First-principles data

With HSE, we obtain for a pair made of Mg substituting for Ga and Mg substituting for Ga in wurtzite GaN (space group P6$_{3}$mc) (energetically preferred configuration in each charge state) (remark: not checked against measurements) a ΔE$_{f}$ (q = -1, E$_{F}$ = E$_{VBM}$) at a hydrostatic volume change ΔV/V$_{0}$ = -1.5% of 126 meV, a ΔE$_{f}$ (q = -1, E$_{F}$ = E$_{VBM}$) at a hydrostatic volume change ΔV/V$_{0}$ = +1.5% of -129 meV, a change in defect formation energy at -2% biaxial strain in the (001) plane for charge state -1, with the Fermi level at the VBM of 252 meV, a change in defect formation energy at +2% biaxial strain in the (001) plane for charge state -1, with the Fermi level at the VBM of -479 meV, a strain-induced shift in formation energy for the lowest-energy defect orientation, uniaxial stress along [100], -1% strain, q = -1, E$_{F}$ = E$_{VBM}$ of 8 meV and a strain-induced shift in formation energy for the lowest-energy defect orientation, uniaxial stress along [100], +1% strain, q = -1, E$_{F}$ = E$_{VBM}$ of -96 meV.